DFT results

| Crystal | Space group | Case | observed | Functional | Result |
|---|---|---|---|---|---|
| CaHf4N6 | P2/m | - | - | r²SCAN | density 9.23 g cm⁻³; energy relative to the most stable decomposition products 35 meV per atom; energy of cohesion 6.95 eV/atom |
| Mg13GaTe7Se7 | R3 | - | - | HSEsol | density 3.70 g cm⁻³ |
| CeZr₂CN₂ | C2/m, monoclinic | - | - | r²SCAN | density 7.37 g cm⁻³; energy relative to the most stable decomposition products 45 meV per atom; energy of cohesion 6.97 eV/atom; total density of states (TDOS) at E_F 0.41 per eV per atom |
| KSnIBr₂ | Pnma, orthorhombic | - | - | r²SCAN | density 3.88 g cm⁻³; energy relative to the most stable decomposition products 15 meV per atom; energy of cohesion 2.80 eV/atom |
| NaPd3O4 | Pmmm | - | - | r²SCAN | density 7.15 g cm⁻³; energy relative to the most stable decomposition products 12 meV per atom; energy of cohesion 3.97 eV/atom; total density of states (TDOS) at E_F 0.24 per eV per atom |
| neodymium oxide (Nd₂O₃) | Pnma, orthorhombic | no spin | Nd2O3 (hexagonal, P-3m1): density = 7.24 g/cm³ (298 K) | r²SCAN | density 7.60 g cm⁻³ |
| strontium tin ruthenium oxide (Sr₄Sn₂RuO₁₀) | P2₁/c, monoclinic | - | - | r²SCAN | density 6.11 g cm⁻³; energy relative to the most stable decomposition products 23 meV per atom; energy of cohesion 5.25 eV/atom; total density of states (TDOS) at E_F 0.11 per eV per atom |
| thallium bismuth sulfide (TlBiS₂) | R-3m, rhombohedral | - | - | r²SCAN+rVV10 | density 7.40 g cm⁻³; energy relative to the most stable decomposition products -22 meV per atom; energy of cohesion 3.25 eV/atom |
| β-BaZn2As2 | I4/mmm | - | - | r²SCAN+rVV10 | density 6.13 g cm⁻³; energy relative to the most stable decomposition products 27 meV per atom; energy of cohesion 3.16 eV/atom |
| ordered Hf₀.₅Ti₀.₅O₂ | C2/m, monoclinic | - | Hf0.5Ti0.5O2 (Pbcn): density = 7.21 g/cm³ | r²SCAN | density 6.29 g cm⁻³; energy relative to the most stable decomposition products 51 meV per atom; energy of cohesion 7.25 eV/atom |
| Th₇ZrN₈H₈ | F-43m, cubic | - | - | r²SCAN | density 9.02 g cm⁻³; energy relative to the most stable decomposition products 32 meV per atom; energy of cohesion 5.76 eV/atom |
| rhenium boride (Re₂B₃) | P-3m1, trigonal | - | - | PBEsol | density 14.09 g cm⁻³; energy relative to the most stable decomposition products 2 meV per atom; total density of states (TDOS) at E_F 0.27 per eV per atom |